{"compound": "alpha-quartz SiO2(0001) surface", "system": "5.5 Å thick film", "method": "GGA-PBE", "CBM depth below vacuum [eV]": 4.86, "experimental value": "SiO2 (phase not stated): electron affinity 0.9 eV"}
{"compound": "Mg3CdZn4O8", "space_group": "Pm", "system": "neutral Mg vacancy (site 2 of 3), 32-atom cell, from the pure elements", "method": "MACE-MPA-0 (machine-learned potential)", "E_form [eV]": 6.64}
{"compound": "rhombohedral ordered Ga0.5Al0.5As", "space_group": "R3m", "method": "GGA-PBE", "a-axis length [Å]": 4.068, "c [Å]": 39.82}
{"compound": "orthorhombic PtSi", "space_group": "Pnma", "system": "Sn substituting for Si, 25% Sn", "method": "r2SCAN+rVV10", "density of states within about 0.4 eV of the Fermi energy [states/eV per atom]": 0.249}
{"compound": "monoclinic ordered HfSe0.75S1.25", "space_group": "Cm", "system": "nanosheet, 3 ML", "method": "DFT-LDA", "CBM depth below vacuum [eV]": 5.48}
{"compound": "monoclinic AlGaP2Se8", "space_group": "C2", "system": "point defect Cl_Se (site 3 of 4), with 12.5% chlorine", "method": "GGA-PBEsol", "calculated largest Eg near the Fermi energy [eV]": 0.900, "calculated energy gap between occupied and unoccupied states [eV]": 0.118}
{"compound": "monoclinic Mg5Zn2O7(100) surface", "space_group": "C2/m", "system": "9.4 Å thick film", "method": "r²SCAN", "surface formation energy [J/m²]": 1.45}
{"compound": "rhombohedral Cd2Zn3S3Se2", "space_group": "R3m", "method": "PET-OMat-S (machine-learned potential)", "G_VRH [GPa]": 23.77, "polycrystalline Young's modulus (Hill) [GPa]": 62.49, "elastic constant C11 [GPa]": 88.16, "elastic constant C12 [GPa]": 42.21, "elastic constant C13 [GPa]": 34.52, "elastic constant C33 [GPa]": 106.3}
{"compound": "wurtzite CdSe", "space_group": "P63mc", "system": "(10-10) surface, 7.6 Å film", "method": "WC", "remark": "doubtful: it includes the strain energy of another functional's geometry", "surface formation energy [J/m²]": 0.36}
{"compound": "orthorhombic CoNiSi2", "space_group": "Pmm2", "method": "GGA-PBEsol", "net magnetic moment μ [μB per atom]": 0.06}
{"compound": "trigonal Hf2ZrSe6", "space_group": "P-3m1", "system": "point defect V_Se (q = 0) (site 1 of 3), 36 atoms per supercell", "method": "PBE+D3(BJ)", "remark": "doubtful: the moment doesn't fit the electron count, so bands are partly filled on this k-mesh", "total magnetization of the cell [μ_B]": 1.655, "highest spin magnetic moment among all atomic sites [μ_B]": 0.226}
{"compound": "tetragonal MoN(110) surface", "space_group": "I4/mmm", "system": "6.0 Å thick film", "method": "GGA-PBE", "remark": "doubtful: it includes the strain energy of another functional's geometry", "surface formation energy [J/m²]": 1.65}
{"compound": "rhombohedral InAlNSb", "space_group": "R3m", "method": "GGA-PBE", "density of states within about 0.2 eV of the Fermi energy [states/eV per atom]": 0.246}
{"compound": "rhombohedral In3GaAlP5(11-20) surface", "space_group": "R3m", "system": "8.1 Å thick film", "method": "r²SCAN", "calculated Eg (direct) [eV]": 1.954}
{"compound": "monoclinic ordered Sc0.8Al0.2N", "space_group": "C2/m", "method": "GGA-PBE", "E_form [eV atom⁻¹]": -1.73}
{"compound": "cubic V(110) surface", "space_group": "Im-3m", "system": "10.6 Å thick film", "method": "GGA-PBEsol", "density of states within about 0.2 eV of the Fermi energy [states/eV per atom]": 1.677}